First-principles data

Calculations on Ge7Si3 (R3m) with GFN1-xTB (tight binding) yield a stiffness matrix element C33 of 135.3 GPa and a stiffness matrix element C44 of 34.08 GPa. Calculations on YScAlN3 (P3m1) with GGA-PBEsol yield a stiffness matrix element C33 of 428.9 GPa and a stiffness matrix element C44 of 125.0 GPa.